Simulation summary

According to PBEsol+D3(BJ), P substituting for S (5-fold site) in LaAuS2 (Pbcm) (1 in 16) (remark: doubtful: the moment doesn't fit the electron count, so bands are partly filled on this k-mesh) has a net spin magnetic moment per cell of 0.703 μ_B and a maximum spin magnetic moment on a single atom of 0.190 μ_B. At the DD-r2SCANH level, a Sr dopant on a La site in Cs$_2$LaLuS$_4$ (P$\bar{3}$m1) (sublattice concentration 1/4) (remark: doubtful) shows a net spin magnetic moment per cell of 0.500 μ_B and a maximum spin magnetic moment on a single atom of 0.033 μ_B. According to PBEsol+SOC, a Nb dopant on an Al site (15-fold site) in Fe$_3$Al$_2$Si$_3$ (P$\bar{1}$) (sublattice concentration 1/8) has a net spin magnetic moment per cell of 1.96 μ_B, a maximum spin magnetic moment on a single atom of 0.407 μ_B and a largest orbital moment magnitude on any atom of 0.022 μ_B. At the r2SCAN+D3(BJ) level, Nb substituting for Zn in ZnTe (F-43m) (1 in 16) shows a net spin magnetic moment per cell of 3 μ_B and a maximum spin magnetic moment on a single atom of 1.961 μ_B. At the vdW-DF2 level, P substituting for Se in Hf2SnS5Se (P3m1) (1 in 4) (remark: doubtful: the moment doesn't fit the electron count, so bands are partly filled on this k-mesh) shows a net spin magnetic moment per cell of 0.750 μ_B and a maximum spin magnetic moment on a single atom of 0.238 μ_B. According to TM, neutral Ni on the As site in NiBiAsO$_5$ (P$\bar{1}$) (supercell of 32 atoms) has a net spin magnetic moment per cell of 9 μ_B and a maximum spin magnetic moment on a single atom of 1.620 μ_B. According to mBEEF, a neutral H interstitial in K5PtAuO2 (P4/mmm) (36-atom cell) has a net spin magnetic moment per cell of 1.002 μ_B and a maximum spin magnetic moment on a single atom of 0.147 μ_B. At the r2SCAN+D4 level, the neutral Cs self-interstitial in Cs$_3$PS$_3$ (R3m) (supercell of 56 atoms) shows a net spin magnetic moment per cell of 1 μ_B and a maximum spin magnetic moment on a single atom of 0.228 μ_B. According to r2SCAN meta-GGA, a Cu dopant on a Zn site (next to 4 Se) in ordered ZnS$_{0.25}$Se$_{0.75}$ (P$\bar{4}$m2) (sublattice concentration 1/16) (remark: doubtful) has a net spin magnetic moment per cell of 0.333 μ_B and a maximum spin magnetic moment on a single atom of 0.124 μ_B. At the r2SCAN+D4 level, a neutral Cs vacancy defect (site 2 of 3) in ordered Cs$_{1.5}$Rb$_{0.5}$Te (P$\bar{4}$m2) (supercell of 24 atoms) shows a net spin magnetic moment per cell of 1 μ_B and a maximum spin magnetic moment on a single atom of 0.159 μ_B. At the LAK level, a neutral Mg vacancy defect in Mg$_2$ZrO$_4$ (C2/m) (supercell of 42 atoms) shows a net spin magnetic moment per cell of 2 μ_B and a maximum spin magnetic moment on a single atom of 0.565 μ_B. According to vdW-DF-cx, a neutral Bi vacancy defect (site 1 of 2) in LiRuBi$_2$O$_6$ (R3) (supercell of 30 atoms) (remark: not the ground state; doubtful: the moment doesn't fit the electron count, so bands are partly filled on this k-mesh) has a net spin magnetic moment per cell of 3.886 μ_B and a maximum spin magnetic moment on a single atom of 1.013 μ_B. At the LDA+U level, a Cr dopant on a Sb site in rhombohedral diantimony tritelluride (sublattice concentration 1/14) shows a net spin magnetic moment per cell of 3 μ_B and a maximum spin magnetic moment on a single atom of 3.563 μ_B. According to DFT-LDA, a neutral Sb vacancy (site 1 of 4) in InGa3Sb4 (Pm) (32-atom cell) (remark: doubtful) has a net spin magnetic moment per cell of 0.484 μ_B and a maximum spin magnetic moment on a single atom of 0.122 μ_B. At the r2SCAN meta-GGA level, Rb substituting for Ba in BaLa2O4 (Fd-3m) (1 in 4) (remark: doubtful: the moment doesn't fit the electron count, so bands are partly filled on this k-mesh) shows a net spin magnetic moment per cell of 0.774 μ_B and a maximum spin magnetic moment on a single atom of 0.103 μ_B. At the r2SCAN meta-GGA level, a Hf dopant on a La site in MgLa$_2$SnO$_6$ (R$\bar{3}$) (sublattice concentration 1/6) shows a net spin magnetic moment per cell of 1 μ_B and a maximum spin magnetic moment on a single atom of 0.319 μ_B. According to PBEsol+U, a neutral Ba vacancy defect in BaGd$_2$O$_4$ (Fd$\bar{3}$m) (supercell of 28 atoms) has a net spin magnetic moment per cell of 54 μ_B and a maximum spin magnetic moment on a single atom of 6.846 μ_B. At the N12 level, a Bi dopant on a Te site in Fr$_2$ZnTe$_2$ (C2/c) (sublattice concentration 1/12) shows a net spin magnetic moment per cell of 1.003 μ_B and a maximum spin magnetic moment on a single atom of 0.297 μ_B. According to r2SCAN+D3(BJ)-ATM, Ag substituting for Hg (next to 4 S) in HgZn3S3Se (P3m1) (25% Ag) (remark: doubtful: the moment doesn't fit the electron count, so bands are partly filled on this k-mesh) has a net spin magnetic moment per cell of 0.510 μ_B and a maximum spin magnetic moment on a single atom of 0.203 μ_B. According to optB86b-vdW, a Pb dopant on an In site in HInO$_2$ (P2$_1$3) (sublattice concentration 1/8) (remark: doubtful: the moment doesn't fit the electron count, so bands are partly filled on this k-mesh) has a net spin magnetic moment per cell of 0.526 μ_B and a maximum spin magnetic moment on a single atom of 0.124 μ_B. At the DFT-LDA level, a C dopant on an O site (site 1 of 4) in CaAl$_4$O$_7$ (monocalcium dialuminate) (C2/c) (sublattice concentration 1/28) shows a net spin magnetic moment per cell of 2 μ_B and a maximum spin magnetic moment on a single atom of 1.552 μ_B. According to r2SCAN meta-GGA, a Ta dopant on a Hf site in BaHfN$_2$ (P4/nmm) (sublattice concentration 1/8) (remark: doubtful) has a net spin magnetic moment per cell of 0.407 μ_B and a maximum spin magnetic moment on a single atom of 0.051 μ_B. According to r2SCAN+D3(BJ)-ATM, a Ta dopant on an In site in chalcopyrite copper indium disulfide (sublattice concentration 1/8) has a net spin magnetic moment per cell of 1.926 μ_B and a maximum spin magnetic moment on a single atom of 0.968 μ_B. At the r2SCAN meta-GGA level, a Zr dopant on a Cu site in delafossite copper(I) gallium oxide (R$\bar{3}$m) (14.3% Zr-doped) (remark: doubtful: the moment doesn't fit the electron count, so bands are partly filled on this k-mesh) shows a net spin magnetic moment per cell of 2.544 μ_B and a maximum spin magnetic moment on a single atom of 0.576 μ_B.